Calculated properties

r²SCAN+rVV10 gives C15H9N3O2 [P-1] a 11 component of the elastic stiffness tensor in Voigt notation of 17.9 GPa, a 12 component of the elastic stiffness tensor in Voigt notation of 6.6 GPa, a 13 component of the elastic stiffness tensor in Voigt notation of 9.9 GPa, a 22 component of the elastic stiffness tensor in Voigt notation of 37.8 GPa, a 23 component of the elastic stiffness tensor in Voigt notation of 10.5 GPa and a 33 component of the elastic stiffness tensor in Voigt notation of 25.1 GPa. r²SCAN + spin-orbit coupling gives Ti5VGa3 [P63/mcm] a V orbital magnetic moment (spin quantization axis along c) of -0.023 μ_B and a V orbital moment for magnetization along [1 −1 0] of -0.019 μ_B. r²SCAN gives Sc2HfSe4 [C2/m] a Hf quadrupolar coupling constant CQ (absolute value) of 1592 MHz and a highest pure quadrupole resonance frequency of hafnium of 329 MHz. r²SCAN gives CaPd5In7 [Imm2] an average volume per atom of 19.9 Å³/atom. r²SCAN gives Hf2WSi2 [P4/mbm] a bare Drude plasma energy of 2.64 eV, a minimum Drude plasma frequency over polarization directions of 2.53 eV, a lowest volume plasmon energy Ep of 19.74 eV, a solar absorptance of an opaque sample of 46 %, a light transmittance τv of a 10 nm layer of 24 % and a spectral width of the hyperbolic regime of 0.00 eV. r²SCAN shifted to the HSE06 gap gives MgScGaS4 [Imma] a long-wavelength limit of the optical refractive index n∞ of 2.47, a high-frequency relative permittivity of 6.09, a refractive index at 589 nm of 2.61, a birefringence Δn at long wavelengths of 0.018, an optical birefringence at 589 nm of 0.082 and a photon energy at which the direct absorption coefficient reaches 1 μm⁻¹ of 1.59 eV. r²SCAN gives LuRhF7 [P21] a site-averaged Rh spin moment (incl. induced contributions) of 1 μ_B. r²SCAN gives YScIr [Pnma] a product of resistivity and electron mean free path along the least favourable axis of 34.5 ×10⁻¹⁶ Ω m². r²SCAN+U predicts that Sr2Mn(PO4)(P2O7) [P21/c] has a net magnetization of 0.24 μB per atom. r²SCAN+U+rVV10 gives Cs2LiTiCl6 [Immm] a density-of-states mass of conduction electrons of 2.7 m₀, an effective density of states at the conduction band edge at 300 K of 1.1e+20 cm^-3, a CB1–CB2 separation within the CBM spin channel of 0.03 eV, an absolute energy difference between the majority- and minority-spin conduction band edges of 0.66 eV, a hole mass of 4.3 m₀ and a hole density-of-states effective mass of 2.4 m₀. r²SCAN gives BaRhSn [C2/m] a shear elastic modulus of 20.6 GPa, a modulus of elasticity in tension of 51.4 GPa, a Poisson's ratio ν of 0.25, a calculated density of 6.96 g/cm^3, an inverse volume compressibility of 32.4 GPa and a universal anisotropy index A^U of 1.6. r²SCAN+rVV10 shifted to the HSE06 gap gives Ca3PBr3 [I4132] a photon energy at which the direct absorption coefficient reaches 10 μm⁻¹ of 3.47 eV, an absorption coefficient at 589 nm from direct transitions of 0.00 per μm and a photovoltaic efficiency limit of a 0.5 μm film from direct optical transitions of 4.4 %. r²SCAN predicts that La2Ir2Zn [C2/c] has a shortest Ir–Zn bond length of 2.62 Å and a shortest La–Ir bond length of 2.94 Å. r²SCAN gives SnIrTe [P21/c] an effective mass mn* for electrons 12° away from [101] of 0.44 m₀, a me*[010] of 0.64 m₀ and an effective mass mn* for electrons 11° away from [10−1] of 0.94 m₀. r²SCAN predicts that Am2CrGa6 [Fm-3m] has a bare Drude plasma energy of 2.65 eV, a lowest volume plasmon energy Ep of 13.79 eV, a solar absorptance of an opaque sample of 44 %, a light transmittance τv of a 10 nm layer of 21 % and an average interband contribution to Im(ε) in the 800–2500 nm range of 33. r²SCAN+rVV10 predicts that Sr2AuBi [Fm-3m] has a density-of-states mass of conduction electrons of 1.2 m₀, an effective density of states at the conduction band edge at 300 K of 3.1e+19 cm^-3, a spacing of the two lowest CBs of 1.01 eV, a hole mass of 0.18 m₀, a hole density-of-states effective mass of 0.85 m₀ and a hole effective density of states (Nv) at 300 K of 2e+19 cm^-3.